Computed values

formula; theory; energy relative to the Cmcm structure [meV/atom]
FeB-type hafnium monosilicide; SevenNet-l3i5 (machine-learned potential); -1.86